DFT results

At the r2SCAN+rVV10 level, single Na atom on suspended pristine single-layer 1H-MoS2, 4% biaxial tension applied (initial adsorption site, periodic layer of 81 atoms per supercell) (remark: the spin state depends on the k-mesh) shows a HOMO energy referenced to vacuum at the atom-bearing face of -4.37 eV and an absolute LUMO level on the vacuum scale, atom side of -4.27 eV.
According to r2SCAN+rVV10, Mo adatom on a free-standing 1T-HfS2 monolayer with a nearest-neighbour S divacancy across the layer, one vacancy in the top and one in the bottom face (initial adsorption site, periodic layer of 46 atoms per supercell) has a HOMO energy referenced to vacuum at the atom-bearing face of -5.17 eV and an absolute LUMO level on the vacuum scale, atom side of -4.85 eV.